Computed values

Calculations on substitutional hafnium on the aluminum site in 2H-AlN (spin magnetic moments of 0 and 1 μB in charge states +1 and 0, respectively) with DD-r²SCAN (remark: such values missed their lab check) yield an emission bandwidth at 0 K for hole capture by a center of charge 0 of 0.59 eV. With PBEsol, we obtain for the band of the O-H stretch of OH bonded to Si (one mode per cell) at the reacting site before the step O-SiMe3* + WF6 → O-WF5* + SiMe3F (earlier: SiMe3(NMe2) binds at O-H and loses NMe2 as HNMe2) on α-cristobalite SiO2(101) slab bearing 4.9 single silanols (≡Si-OH) per square nanometer of surface (lateral cell size 1.6 nm²) (remark: such values missed their lab check in r2SCAN+rVV10) a harmonic frequency of 3652 1/cm. Calculations on the bimolecular gas-phase exchange MoO2Cl2 + BBr3 → MoO2BrCl + BBr2Cl with transition-state theory with Eckart tunneling on r²SCAN-D4//ωB97X-D3(BJ) (remark: not checked against measurements) yield a log₁₀ of the second-order rate constant (cm³ molecule⁻¹ s⁻¹) in the infinite-pressure limit at 100 °C of -20.6, a log₁₀ of the second-order rate constant (cm³ molecule⁻¹ s⁻¹) in the infinite-pressure limit at 200 °C of -19.5, a log₁₀ of the second-order rate constant (cm³ molecule⁻¹ s⁻¹) in the infinite-pressure limit at 300 °C of -18.7 and a log₁₀ of the second-order rate constant (cm³ molecule⁻¹ s⁻¹) in the infinite-pressure limit at 400 °C of -18.2. Calculations on the band of the rock of CH3 bonded to Si (mixed with the antisymmetric Si-C stretch of CH3 bonded to Si; the 2nd highest in wavenumber of 3 such; 2 modes per cell) at the reacting site before the step Cl* + SiMe3* → SiMe3Cl (earlier: SiMe3Cl dissociates at its bond to Cl) on bare (111)-oriented Ir (lateral cell size 1.0 nm²) with PBEsol (remark: such values missed their lab check in r2SCAN+rVV10) yield an intensity-weighted ⟨ν̃_harm⟩ of 705 1/cm. With harmonic transition-state theory on r²SCAN+rVV10//rev-vdW-DF2, we obtain for HF(ads) → F(ads) + H(ads) on TaSi2(10-12) (Si termination) with 19.6 F nm⁻² preadsorbed (simulation cell of 1.53 nm² in the surface plane) (remark: the same calculation in rev-vdW-DF2 missed its lab check on clean surfaces' barriers; the layer has a lower arrangement that the search missed; the surface itself rearranges; counts from the reactant's rearranged layer; the top may be too high, as its layer is in a higher form than the reactant's; may include a further rebuilding of the surface; a lower path, on which other bonds change too, may exist) a log10(reaction probability per collision from the gas) at 300 °C, site blocking by the layer ignored of -17.6. Calculations on an atomic Br adsorbate on the Al termination of Al3Ta(110) after preadsorption of C to an areal density of 9.3 atoms/nm² (simulation cell of 1.4 nm² in the surface plane) with rev-vdW-DF2 (remark: this method missed its lab check on clean surfaces; the surface itself rearranges; the layer has a lower arrangement that the search missed; the search may have missed a lower arrangement of the layer; may include a further rebuilding of the surface) yield an adsorption energy E_ads (negative = bound) of -4.25 eV. With ωB97M-V/SMD//B3LYP-D4, we obtain for Al-N bond breaking by OH⁻(aq) in AlN modeled as an AlCl2(H2O)-NH2 cluster (3 more waters included explicitly, 1 mol dm⁻³ etchant, proceeds by hydrolysis) (remark: this method missed its lab check; includes the metal's uptake of water; the metal may hold too few waters) an electronic energy of the reactant complex relative to the isolated reactants of -133.8 kJ/mol, a ZPE-uncorrected electronic energy of the Al–N scission saddle point relative to the separated-reactant limit of -94.0 kJ/mol and an E_el(product complex) − E_el(separated reactants) of -138.0 kJ/mol. With LAK on r²SCAN geometries, we obtain for Si3Ge:Bi (P-4m2, [Bi] = 1.9×10²⁰ cm⁻³, 0.521% of Si sites) (long-range-ordered alloy, q = 0 dopant with periodic images, nearest neighbors 2 Si and 2 Ge, r2SCAN lattice of the undoped host, site point group mm2, no SOC) (remark: not checked against measurements; another form is close in energy, and other methods may prefer it) a free electrons per dopant of 1. Calculations on a Ga atom (bonded to 4 O; 3.35 Å from the defect) at an O vacancy holding one H (charge -1; as H on metal; the missing O was bonded to 1 Ga and 3 Zn; nearest metals Ga at 1.8 Å, Zn at 2.1 Å, Zn at 2.2 Å, Zn at 2.8 Å and Zn at 3.2 Å) in amorphous Ga-Zn-O with Ga:Zn = 1:2 with HSE06 on r²SCAN geometries (remark: such values missed their lab check; a learned potential made the glass; metals trap two of the electrons, and in HSE06 such forms are almost never as stable as charge +1) yield a quadrupole interaction constant C_Q of the ⁷¹Ga nucleus of 21.7 MHz. With LAK on r²SCAN geometries, we obtain for an O atom (bonded to 2 Ga and 1 Zn; to 2 Ga and 2 Zn without the defect; 2.47 Å from the defect) at an O vacancy (charge 0; the missing O was bonded to 1 Ga and 3 Zn; nearest metals Ga at 1.6 Å, Zn at 1.6 Å, Zn at 2.1 Å, Zn at 2.4 Å and Ga at 3.4 Å) in amorphous phase of In-Ga-Zn-O with 1:3:6 cation stoichiometry (remark: such values missed their lab check; a learned potential made the glass; the sign means little, as η is near 1) a ¹⁷O QCC (C_Q) of -3.21 MHz. Calculations on the reaction Ru(dmpd)2* → Ru(CH3C(CH)CHC(CH2)CH3)(dmpd)* + H* on Ru(10-15) precovered with 11.8 H per nm² (1.69 nm² cell, dmpd: 2,4-dimethylpentadienyl) with RPBE//rev-vdW-DF2 yield a saddle-point energy with respect to the gaseous reactant of 1.33 eV. Calculations on CH2CCHC* → CHCCHC* + H* on θ-CuAl2(101) (Al/Cu-terminated) with rev-vdW-DF2 (remark: the surface itself rearranges) yield a carbon-hydrogen distance in the activated complex (bond being broken) of 1.69 Å, a ν‡ (magnitude of the imaginary frequency, fixed slab) of 955 1/cm, a net Bader charge of the adsorbate at the transition state of -3.49 e and a ΔZPE‡ (forward) of -0.17 eV. With r²SCAN-D4//rev-vdW-DF2, we obtain for gaseous ZrC10H27N3Si in the saturated vapor over solid Zr2(C6H15NSi)2(NMe2)4 (C6H15NSi has SMILES CC[Si]([N-2])(CC)CC) (molecular crystal, SG P21/c, 2 f.u./primitive cell, hypothetical packing modeled on the Ti analog) (remark: the same calculation in rev-vdW-DF2 missed its lab check on differences between like compounds; melting and decomposition are ignored; this method overstates metal-organics' vapor pressures, on average over tenfold) a mole fraction at the temperature giving a vapor pressure of 1 Torr of 3.7e-24. Calculations on GaAlAs2:Be (P-4m2, [Be] = 3.4×10²⁰ cm⁻³, 3.12% of Al sites) (long-range-ordered alloy, regularly spaced neutral dopants, constrained to the pristine r2SCAN cell, no SO coupling) with LAK on r²SCAN geometries (remark: not checked against measurements) yield a penetration of the Fermi level into the valence band of 0.120 eV and an energy difference between the conduction band edge and the Fermi level (E_c − E_F) of 1.905 eV. Calculations on Sn on Mo's site in MoP (space group P-6m2) with RPBE on r²SCAN geometries (remark: not checked against measurements) yield a Sn impurity formation energy, referenced to bulk Sn and bulk Mo of 4.78 eV. With RPBE-D3//r²SCAN+rVV10, we obtain for the PH3 + bare rutile GeO2(110) system (intact molecule, surface coverage 0.93 nm^-2) (remark: not checked against measurements; depends on the slab's thickness) an adsorption energy (negative if bound) of -0.95 eV.